Simulation summary

formula & space group & functional & Fermi-level DOS including spin-orbit effects [per eV per atom] & atomisation energy per atom including spin-orbit effects [eV/atom] \\
\hline
Fe3 Ir1 Rh1 & Cmcm, no. 63 & r2SCAN & 0.68 & 5.27 \\